DFT results

crystal  symmetry  theory  remark  result
Cu3NbSe3S  R3m  r2SCAN meta-GGA  signs depend on the cell's orientation  nonlinear optical coefficient d33 -11.7 pm/V; nonlinear optical coefficient d22 10.7 pm/V; nonlinear optical coefficient d31 4.14 pm/V
RhSeF  P3m1  r2SCAN meta-GGA  signs depend on the cell's orientation  nonlinear optical coefficient d22 75.9 pm/V; nonlinear optical coefficient d31 40.1 pm/V; nonlinear optical coefficient d33 -12.5 pm/V
AgMgInF6  P42nm  r2SCAN meta-GGA  signs depend on the cell's orientation  nonlinear optical coefficient d31 -0.75 pm/V; nonlinear optical coefficient d33 0.35 pm/V
SrCuGaF6  C2  r2SCAN meta-GGA  signs depend on the cell's orientation  nonlinear optical coefficient d22 -5.25 pm/V; nonlinear optical coefficient d16 -0.39 pm/V; nonlinear optical coefficient d23 -0.36 pm/V; nonlinear optical coefficient d14 0.07 pm/V
Mg2InTaO6  R3  r2SCAN meta-GGA  signs depend on the cell's orientation  nonlinear optical coefficient d33 -5.02 pm/V; nonlinear optical coefficient d22 1.47 pm/V; nonlinear optical coefficient d11 0.71 pm/V; nonlinear optical coefficient d31 -0.47 pm/V
Al3AsTe3  Cm  r2SCAN meta-GGA  signs depend on the cell's orientation  nonlinear optical coefficient d32 -41.8 pm/V; nonlinear optical coefficient d13 -28.9 pm/V; nonlinear optical coefficient d11 28.3 pm/V; nonlinear optical coefficient d12 -19.6 pm/V; nonlinear optical coefficient d31 10.9 pm/V; nonlinear optical coefficient d33 -1.37 pm/V
Ag2BeSiS4  I-4  r2SCAN meta-GGA  signs depend on the cell's orientation  nonlinear optical coefficient d14 8.68 pm/V; nonlinear optical coefficient d31 3.26 pm/V
WSe2  P6_3mc  r2SCAN meta-GGA  signs depend on the cell's orientation  nonlinear optical coefficient d33 5.69 pm/V; nonlinear optical coefficient d31 1.48 pm/V
Zn5SeS4  P3m1  r2SCAN meta-GGA  signs depend on the cell's orientation  nonlinear optical coefficient d33 -13.3 pm/V; nonlinear optical coefficient d31 4.96 pm/V; nonlinear optical coefficient d22 -0.57 pm/V
Y5AgSe8  F-43m  r2SCAN meta-GGA  signs depend on the cell's orientation  nonlinear optical coefficient d14 9.03 pm/V
TlSb4F13  I-4  r2SCAN meta-GGA  signs depend on the cell's orientation  nonlinear optical coefficient d31 0.19 pm/V; nonlinear optical coefficient d14 0.10 pm/V
MgCdTe2  Amm2  r2SCAN meta-GGA  signs depend on the cell's orientation  nonlinear optical coefficient d32 -19.4 pm/V; nonlinear optical coefficient d31 18.9 pm/V; nonlinear optical coefficient d33 -2.15 pm/V
BaSrCaWO6  Cm  r2SCAN meta-GGA  signs depend on the cell's orientation  nonlinear optical coefficient d33 -1.01 pm/V; nonlinear optical coefficient d12 0.90 pm/V; nonlinear optical coefficient d31 0.66 pm/V; nonlinear optical coefficient d13 -0.47 pm/V; nonlinear optical coefficient d32 0.36 pm/V; nonlinear optical coefficient d11 -0.24 pm/V
Lu5Y11O24  P1  r2SCAN meta-GGA  signs depend on the cell's orientation  nonlinear optical coefficient d31 0.00 pm/V; nonlinear optical coefficient d22 0.00 pm/V; nonlinear optical coefficient d14 0.00 pm/V; nonlinear optical coefficient d16 0.00 pm/V
Bi2MgSnO6  R3  r2SCAN meta-GGA  signs depend on the cell's orientation  nonlinear optical coefficient d31 -7.59 pm/V; nonlinear optical coefficient d22 -4.03 pm/V; nonlinear optical coefficient d33 -3.18 pm/V; nonlinear optical coefficient d11 -1.51 pm/V
InAl2Sb3  Cc  r2SCAN meta-GGA  signs depend on the cell's orientation  nonlinear optical coefficient d33 127 pm/V; nonlinear optical coefficient d12 88.8 pm/V; nonlinear optical coefficient d11 -88.1 pm/V; nonlinear optical coefficient d32 -62.3 pm/V; nonlinear optical coefficient d31 -61.9 pm/V; nonlinear optical coefficient d13 1.74 pm/V
Li(H2SeO3)(HSeO3)  Pc  r2SCAN meta-GGA  signs depend on the cell's orientation  nonlinear optical coefficient d33 -1.55 pm/V; nonlinear optical coefficient d11 0.60 pm/V; nonlinear optical coefficient d31 0.35 pm/V; nonlinear optical coefficient d13 0.33 pm/V; nonlinear optical coefficient d32 0.23 pm/V; nonlinear optical coefficient d12 -0.15 pm/V
BiScSe3  R3m  r2SCAN meta-GGA  signs depend on the cell's orientation  nonlinear optical coefficient d33 -136 pm/V; nonlinear optical coefficient d22 66.5 pm/V; nonlinear optical coefficient d31 26.2 pm/V
CaAu2SnSe4  I222  r2SCAN meta-GGA  signs depend on the cell's orientation  nonlinear optical coefficient d14 15.0 pm/V
Ca2ZnAs2  Cmc2_1  r2SCAN meta-GGA  signs depend on the cell's orientation  nonlinear optical coefficient d33 -29.9 pm/V; nonlinear optical coefficient d32 -4.74 pm/V; nonlinear optical coefficient d31 3.55 pm/V
SrCaTiO4  I4mm  r2SCAN meta-GGA  signs depend on the cell's orientation  nonlinear optical coefficient d31 -1.17 pm/V; nonlinear optical coefficient d33 -0.52 pm/V
Ag3PdF7  Cm  r2SCAN meta-GGA  signs depend on the cell's orientation  nonlinear optical coefficient d31 93.1 pm/V; nonlinear optical coefficient d33 76.3 pm/V; nonlinear optical coefficient d11 68.8 pm/V; nonlinear optical coefficient d13 32.7 pm/V; nonlinear optical coefficient d32 12.0 pm/V; nonlinear optical coefficient d12 -5.74 pm/V
CuAuGa2O4  P-6m2  r2SCAN meta-GGA  signs depend on the cell's orientation  nonlinear optical coefficient d22 1.26 pm/V
Hf2TiPd4Sb4  I-42m  r2SCAN meta-GGA  signs depend on the cell's orientation  nonlinear optical coefficient d14 -140 pm/V